Computed values

Within optB88-vdW//rev-vdW-DF2, the reaction Ni(acac)2* → Ni(acac)* + acac* on Ni/Si-terminated NiSi(111) precovered with 3.9 CH3 per nm² (1.54 nm² cell, acac: acetylacetonate) (remark: the same calculation in rev-vdW-DF2 missed its lab check on clean surfaces' barriers; the path may rise further; a lower path may have been missed; only an estimate, as no saddle converged; DFT didn't follow the whole path) is found to have an activation energy from the adsorbed reactant of 0.32 eV.

Within RPBE//rev-vdW-DF2, the reaction Co(tmeda)Cl2* → Co(CH3N(CH3)CH2CHN(CH3)CH3)Cl2* + H* on Si-terminated CoSi2(111) precovered with 8.1 H per nm² (1.49 nm² cell, tmeda: tetramethylethylenediamine) (remark: an adsorbed state may be short-lived; it may split as it lands; the layer has a lower arrangement that the search missed; the barrier may be too low, as DFT didn't follow the whole path) is found to have an activation energy from the adsorbed reactant of 1.61 eV.

Mo(C6H6)2* dissociation into Mo(C6H6)* and C6H6* on Mo(111) was studied in RPBE//rev-vdW-DF2 (remark: the path may rise further; only an estimate, as no saddle converged; the reactant is unbound in this method, so this means little), where its activation energy from the adsorbed reactant equals 1.53 eV.

Within RPBE//rev-vdW-DF2, SiCl4* → SiCl3* + Cl* on the Si-terminated tetragonal MoSi2(112) surface with 2.4 (CH3)3CN/nm² preadsorbed (in-plane cell area 1.65 nm²) (remark: the barrier may be too high, as the path starts above the reactants' lowest state; the surface itself rearranges; the layer rearranges into a higher form than its reference, and a lower one may exist; the barrier may be too low, as DFT didn't follow the whole path; the reactant is unbound in this method, so this means little) is found to have an activation energy from the adsorbed reactant of 1.86 eV.

Within rev-vdW-DF2, Rh(hfac)(CO)2* → Rh(hfac)(CO)* + CO* on Rh(211) at 5.6 Al per nm² precoverage (1.78 nm² cell, hfac: hexafluoroacetylacetonate) (remark: this method missed its lab check on clean surfaces' barriers; it may split as it lands) is found to have an activation energy from the adsorbed reactant of 0.25 eV.

the Ir(hfac)(CO)2* → Ir(CF3C(O)CC(CF3)O)(CO)2* + H* step on an iridium(111) surface precovered with 7.4 silicon atoms per nm² (1.61 nm² cell, hfac: hexafluoroacetylacetonate) was studied in RPBE//rev-vdW-DF2 (remark: the surface itself rearranges), where its activation energy from the adsorbed reactant equals 1.87 eV, its transition-state level on the energy profile, with the gas-phase reactant as zero equals 0.62 eV and its transition-state destabilization relative to the clean surface, both energies referenced to the gas (positive = less stable) equals -0.32 eV.

the reaction Cu(hfac)(vtms)* → Cu(vtms)* + hfac* on Al/Cu-terminated η2-CuAl(001) (axes b < c < a) (hfac: hexafluoroacetylacetonate, vtms: vinyltrimethylsilane, SiC5H12) was studied in r2SCAN+rVV10//rev-vdW-DF2 (remark: the same calculation in rev-vdW-DF2 missed its lab check; it probably has a faster way to split), where its activation energy from the adsorbed reactant equals 0.47 eV and its transition-state level on the energy profile, with the gas-phase reactant as zero equals -3.51 eV.

the reaction Al(N(CH3)2)2(Cp)* → Al(N(CH3)2)(Cp)* + N(CH3)2* on Al/Cu-terminated θ-CuAl2(101) was studied in optB88-vdW//rev-vdW-DF2 (remark: the same calculation in rev-vdW-DF2 missed its lab check; the surface itself rearranges), where its activation energy from the adsorbed reactant equals 0.35 eV.

CH2CH(CH)O* dissociation into CH2CHO* and CH* on Pt(111) was studied in RPBE//rev-vdW-DF2, where its activation energy from the adsorbed reactant equals 0.56 eV.

the HF* to F* + H* step over Si-terminated tetragonal WSi2(112) pre-covered by F at 16.9 per nm² (in-plane cell area 1.24 nm²) was studied in RPBE//rev-vdW-DF2 (remark: the surface itself rearranges; the layer has a lower arrangement that the search missed; may include a further rebuilding of the surface), where its activation energy from the adsorbed reactant equals 1.45 eV.

the reaction Ru(C6H6)(chd)* → Ru(cyclo[CCHCHCHCHCH])(chd)* + H* on Al/Ru-terminated RuAl(110) (chd: 1,3-cyclohexadiene) was studied in optB88-vdW//rev-vdW-DF2 (remark: the same calculation in rev-vdW-DF2 missed its lab check), where its activation energy from the adsorbed reactant equals 0.26 eV and its transition-state level on the energy profile, with the gas-phase reactant as zero equals -0.83 eV.

Within optB88-vdW//rev-vdW-DF2, the reaction (Cp)* → cyclo[CCHCHCHCH]* + H* on Si-terminated PtSi(011) (axes b < a < c) precovered with 15.8 Si per nm² (in-plane cell area 1.58 nm²) (remark: the same calculation in rev-vdW-DF2 missed its lab check on clean surfaces' barriers; the surface itself rearranges; the layer rearranges into a higher form than its reference, and a lower one may exist; an adsorbed state may be short-lived; the search may have missed a lower arrangement of the layer) is found to have an activation energy from the adsorbed reactant of 1.44 eV.

Within optB88-vdW//rev-vdW-DF2, SiH4* → SiH3* + H* on TaSi2(10-12), Si-terminated, 7.9 CH3 nm⁻² precoverage (in-plane cell area 1.53 nm²) (remark: the same calculation in rev-vdW-DF2 missed its lab check on clean surfaces' barriers; the surface itself rearranges; the layer rearranges into a higher form than its reference, and a lower one may exist; it may split as it lands; the layer has a lower arrangement that the search missed) is found to have an activation energy from the adsorbed reactant of 0.22 eV.

the reaction TaCp(CO)3* → TaCp(CO)2* + CO* on N-terminated ε-TaN(10-11) was studied in RPBE//rev-vdW-DF2 (remark: the saddle has no imaginary mode on a rigid slab; an earlier saddle may be higher), where its activation energy from the adsorbed reactant equals 0.11 eV.

the reaction Mo(CO)5* → Mo(CO)4* + CO* on Si-terminated Mo5Si3(110) was studied in rev-vdW-DF2 (remark: this method missed its lab check; a ligand is bound by another atom than usual), where its activation energy from the adsorbed reactant equals 0.77 eV.

Within optB88-vdW//rev-vdW-DF2, the reaction (CH3)2NNH2* → N(CH3)2* + NH2* on Ru(0001) precovered with 1.3 dmbd per nm² (1.59 nm² cell, dmbd: 2,3-dimethylbutadiene) (remark: the same calculation in rev-vdW-DF2 missed its lab check on clean surfaces' barriers) is found to have an activation energy from the adsorbed reactant of 0.36 eV.